| compound | case | functional | remark | result |
|---|---|---|---|---|
| interstitial H in amorphous In-Ga-Zn oxide (In:Ga:Zn = 2:2:1) | 168-atom sample no. 1, Fermi level at the conduction band minimum, against ½H2 | HISS | a learned potential made the glass; not checked against measurements | formation energy at the most stable site (charge +1) -0.87 eV; formation energy at the most stable site (charge -1, as a hydroxyl beside two trapped electrons) 0.06 eV |
| H interstitial in amorphous In-Ga-Zn-O (In:Ga:Zn = 3:1:1) | sample #2 (168 atoms), Fermi level at the CBM, relative to ½H2 | HISS | a learned potential made the glass; not checked against measurements | formation energy at the most stable site (charge -1, counting only the hydride at -1) 0.25 eV |
| H interstitial in amorphous In-Sn-Zn-O (In:Sn:Zn = 4:1:1) | sample #1 (150 atoms), Fermi level at the CBM, relative to ½H2 | HSE06 hybrid DFT | a learned potential made the glass; not checked against measurements | formation energy at the most stable site (charge +1) -1.43 eV; formation energy at the most stable site (charge -1, counting only the hydride at -1) 0.97 eV |